Computed values

r2SCAN gives Al4CN2O (I-42m) (at 6 GPa) a calculated band-gap energy of 2.47 eV.

LDA gives Co2NiFe3 (C2/m) a calculated band-gap energy of 0.00 eV.